DFT results

Q: What does M06-SX give for orthorhombic AlInO2 (Pna21)?
A: The theoretical band gap is 2.2 eV.

Task: estimate the HISS result for Mg2AgGaSe4 (I-42m) (+3.38% shear strain between [100] and [001]).
Answer: theoretical band gap 2.9 eV